| Compound | System | Functional | Remark | Result |
|---|---|---|---|---|
| H on O's site in a stack of amorphous HfO2 and amorphous SiO2 between TiN(001) electrodes with 1.7 more O per nm² | 10.9 Å from the electrode's outer plane at interface 1 (with the amorphous HfO2) and 1.3 Å from the boundary between the oxides, in the amorphous HfO2, at a site bonded to 3 Hf, 8.6×10¹³ per cm² | LAK | one site in one model; includes a wider rearrangement of the stack; a lone defect's would differ; not checked against measurements | E_f(EF,electrode) relative to molecular H2 and molecular O2 5.91 eV |
| La substituting for Hf in a TiN(001)/monoclinic HfO2(010)/TiN(001) stack carrying 3.7 extra O atoms per nm² | interface #1, 5.9 Å from the electrode's outermost atomic layer, in the monoclinic phase of HfO2, CN = 7 (O), 9.4×10¹³/cm² | DFT-r2SCAN | one site in one model; not checked against measurements | defect formation energy with EF fixed at the electrode's Fermi level and bulk dhcp La and hcp Hf as reservoirs 1.77 eV |